Formula; Space group; Case; Functional; Remark; Log10 of O's tracer diffusion coefficient (or its upper limit) at 1200 K with 2% of its sites empty, in dynamics under a potential corrected by DFT [cm²/s]; Log ionic conductivity of O (or its upper limit) at 1200 K with 2% of its sites empty [log₁₀ of S/cm]
β-quartz SiO2; -; -; PET-MAD corrected by r2SCAN, by classical dynamics; an upper limit; -8.00; -2.51
Bi5La3O12; I-43m, no. 217; element: O, temperature: 1200, vacancies: 2; PET-MAD corrected by r2SCAN, by classical dynamics; an upper limit; -6.74; -1.30